DFT results

compound  system  functional  remark  net s spin on the atom (in its PAW sphere) [electrons]  net p spin on the atom (in its PAW sphere) [electrons]
amorphous InGaZnO4  O atom (neighbours Ga at 1.93 Å (which has 5 O), In at 2.22 Å (5 O), In at 2.27 Å (4 O), In at 2.34 Å (6 O); 2.65 Å from the defect) at an O vacancy (charge +1; the missing O was bonded to 1 In and 3 Zn; nearest metals Zn at 2.0 Å, In at 2.1 Å, Zn at 2.2 Å, Zn at 2.5 Å and Zn at 3.4 Å)  HSE06 on r2SCAN geometries  a learned potential made the glass; it may ionize in a larger cell; this form is never the stable one in HSE06  0.011  0.048